CaMgNiGa2 (space group P4/mmm)
functional: LDA
remark: doubtful: it includes the strain energy of another functional's geometry
formation enthalpy: -0.32 eV per atom

La3N3P2Pt2 (space group I4/mmm)
functional: MS-PBEl
remark: doubtful: it includes the strain energy of another functional's geometry
formation enthalpy: -1.07 eV per atom

Co5MoPt6 (space group Immm)
functional: PBEsol
formation enthalpy: -0.12 eV per atom

C10H7N3 (space group P-1)
functional: r2SCAN+D3(BJ)
formation enthalpy: -0.03 eV per atom

HfO8Ti2Zr (space group Pm)
functional: SevenNet-l3i5 (machine-learned potential)
formation enthalpy: -3.17 eV per atom

Ba3OSi (space group Pm-3m)
functional: HSE06
formation enthalpy: -1.26 eV per atom

Rh8V (space group I4/mmm)
functional: PBEsol
formation enthalpy: -0.18 eV per atom

Al5N3PSb (space group R3m)
functional: PET-OMAD-S (machine-learned potential)
formation enthalpy: -0.75 eV per atom

S2TaTe2Zr (space group P3m1)
functional: SOGGA
remark: doubtful: it includes the strain energy of another functional's geometry
formation enthalpy: -0.91 eV per atom

As3Ga2In4N3 (space group P3m1)
functional: WC
remark: doubtful: it includes the strain energy of another functional's geometry
formation enthalpy: 0.01 eV per atom

N4YZr3 (space group P63/mmc)
functional: r2SCAN
formation enthalpy: -1.94 eV per atom

AgInIrMg (space group P-42m)
functional: PBEsol
formation enthalpy: -0.20 eV per atom

CrPt3Te8 (space group C2/m)
functional: vdW-DF-cx
remark: doubtful: it includes the strain energy of another functional's geometry
formation enthalpy: -0.24 eV per atom

C8MoSi4Ti3 (space group R3m)
functional: LDA
remark: doubtful: it includes the strain energy of another functional's geometry
formation enthalpy: -0.01 eV per atom

C4OZr5 (space group R-3m)
functional: r2SCAN
formation enthalpy: -1.44 eV per atom

MoNi2Cu (space group I4/mmm)
functional: MACE-MPA-0 (machine-learned potential)
formation enthalpy: 0.06 eV per atom

F6MgV (space group Fm-3m)
functional: r2SCAN
remark: doubtful: the run may have ended in a false, metastable or unconverged electronic or spin state
formation enthalpy: -3.39 eV per atom

Ni5O8 (space group F-43m)
functional: r2SCAN+rVV10
remark: doubtful
formation enthalpy: -1.02 eV per atom

CdSe5Sn4 (space group I4/m)
functional: LDA
remark: doubtful: it includes the strain energy of another functional's geometry
formation enthalpy: -0.48 eV per atom

Co2O (space group Pnnm)
functional: PBEsol
remark: doubtful
formation enthalpy: -0.16 eV per atom

Cd2InSc3 (space group P4/mmm)
functional: r2SCAN
formation enthalpy: -0.41 eV per atom

AlGaIn5P7 (space group R3m)
functional: PET-OMat-S (machine-learned potential)
formation enthalpy: -0.29 eV per atom

Pb7Si2Sn7 (space group P3m1)
functional: SevenNet-l3i5 (machine-learned potential)
remark: doubtful: it relaxed to a cell whose proportions differ from the given one's by over 8%
formation enthalpy: 0.20 eV per atom

F6PbRh (space group R-3)
functional: r2SCAN
formation enthalpy: -2.06 eV per atom